DFT (PBE) gives ZnCdO2 (P3m1, #156) (+0.5% (0001) biaxial strain) a strain normal to the (0001) plane of -0.461 %. DFT (PBEsol) predicts that alpha-bismuth ferrite (+3% (0001) biaxial strain) has a strain normal to the (0001) plane of -2.297 %. PBE+D3(BJ) predicts that Al2NP (R3m) (+2% biaxial strain in the (0001) plane) has a strain normal to the (0001) plane of -0.845 %. DFT (PBEsol) gives PtSn3S8 (R-3m, #166) (+1.6% (0001) biaxial strain) a strain normal to the (0001) plane of -0.640 %. DFT (PBEsol) predicts that LiC6 (P6/mmm, #191) (+3% (0001) biaxial strain) has a strain normal to the (0001) plane of -0.205 %. DFT (PBE) predicts that Fe3GaO6 (R3) (+1% biaxial strain in the (0001) plane) has a strain normal to the (0001) plane of -0.862 %. DFT (PBEsol) gives GaInPSb (P3m1, #156) (-1.2% (0001) biaxial strain) a strain normal to the (0001) plane of 0.558 %. DFT (PBE) predicts that rhodochrosite (MnCO3) (R-3c) (-2% biaxial strain in the (0001) plane) has a strain normal to the (0001) plane of 2.317 %. DFT (PBEsol) gives AlBNAs (R3m, #160) (-0.75% (0001) biaxial strain) a strain normal to the (0001) plane of 0.224 %. DFT (PBE) predicts that Sr2BaP2O8 (R-3m, #166) (+1.5% (0001) biaxial strain) has a strain normal to the (0001) plane of -0.918 %. r2SCAN+rVV10 predicts that WMo3SeTe7 (P3m1) (+1.5% biaxial strain in the (0001) plane) has a strain normal to the (0001) plane of -0.760 %. DFT (PBE) gives Ga2CaP2 (P6_3/mmc, #194) (+0.8% (0001) biaxial strain) a strain normal to the (0001) plane of -0.400 %. DFT (PBEsol) predicts that Cu3S2Se (P-6m2, #187) (-3% (0001) biaxial strain) has a strain normal to the (0001) plane of 1.598 %. DFT (PBEsol) gives VTi2Zr2N5 (R-3m, #166) (-0.8% (0001) biaxial strain) a strain normal to the (0001) plane of 0.684 %. DFT (PBE) gives OsPtLi2O6 (R-3, #148) (-3% (0001) biaxial strain) a strain normal to the (0001) plane of 2.947 %. DFT (PBEsol) predicts that Sn4Au2NiPd (P-3m1, #164) (-1.2% (0001) biaxial strain) has a strain normal to the (0001) plane of 1.160 %. DFT (PBE) predicts that NbTaLi2O6 (R-3, #148) (-1.5% (0001) biaxial strain) has a strain normal to the (0001) plane of 1.081 %. DFT (r2SCAN) predicts that SnGe (R-3m, #166) (+2% (0001) biaxial strain) has a strain normal to the (0001) plane of -1.016 %. DFT (PBEsol) gives Ge3Si3N8 (P-6) (-3% biaxial strain in the (0001) plane) a strain normal to the (0001) plane of 1.456 %. DFT (PBE) predicts that CuNiCo10 (P3m1, #156) (+1.6% (0001) biaxial strain) has a strain normal to the (0001) plane of -0.880 %. rev-vdW-DF2 predicts that MoWS2Se2 (P-6m2, #187) (-2.4% (0001) biaxial strain) has a strain normal to the (0001) plane of 1.083 %. DFT (PBE) gives Al2YLaO6 (R32, #155) (+1% (0001) biaxial strain) a strain normal to the (0001) plane of -0.463 %. PBE+D3(BJ) predicts that Nb2SSe2Te (P3m1, #156) (+1% (0001) biaxial strain) has a strain normal to the (0001) plane of -0.459 %. DFT (PBE) gives In3Al2As2Sb3 (R3m) (+2% biaxial strain in the (0001) plane) a strain normal to the (0001) plane of -1.064 %.